formula; system; method; remark; result
Ge-O bond breaking by aqueous HF/H3O⁺ etchant in the GeF3-OSi(OH)3 cluster model of Ge silicate; microsolvated by 3 additional H2O, c(preassociated etchant) = 1 mol/L, associative path; PBE0-D3(BJ)/SMD//B3LYP-D4; this method missed its lab check; "Gibbs energy of the fourth intermediate relative to the separated reactants (adduct, 25 °C) -1.1 kJ/mol; Gibbs energy of the fifth transition state relative to the separated reactants (Ge-O breaks, 25 °C) 17.0 kJ/mol; Gibbs energy of the product complex relative to the separated reactants (25 °C) -2.8 kJ/mol"
aqueous cleavage of the Si-O bond of Si(OH)3-OAl(OH)3⁻ (a cluster model of a silicate of Al) by HF with H3O⁺; microsolvated by 3 additional H2O, c(preassociated etchant) = 1 mol/L, associative path; PBE0-D3(BJ)/SMD//B3LYP-D4; "this method missed its lab check; includes the metal's uptake of water; the metal may hold too few waters; forms with a further bridge, which can be much lower, were left out"; "Gibbs energy of the fourth intermediate relative to the separated reactants (adduct, 25 °C) -14.3 kJ/mol; Gibbs energy of the product complex relative to the separated reactants (25 °C) -41.3 kJ/mol"